Simulation summary

crystal & space group & case & method & (2+/+) defect level above the top of the valence band [eV] & (2+/+) defect level below the bottom of the conduction band [eV] & (+/0) defect level above the top of the valence band [eV] & (+/0) defect level below the bottom of the conduction band [eV] & (0/2-) defect level above the top of the valence band [eV] & (0/2-) defect level below the bottom of the conduction band [eV] \\
\hline
Ba4SeS3 & Cmmm & interstitial S & HSE & 0.33 & 2.66 & 0.68 & 2.31 & 2.58 & 0.41 \\